Calculated properties

GaN(0001), with OH on three in four of the top Ga atoms and H2O on the rest, band of the Ga-O stretch of OH2 bonded to Ga (mixed with the torsion of OH bonded to Ga; 4 modes per cell), 1.0 nm² cell
functional: rev-vdW-DF2
remark: not checked against measurements; the slab has an unscreened polarization field
infrared band strength per cell for out-of-plane polarisation: 14 km/mol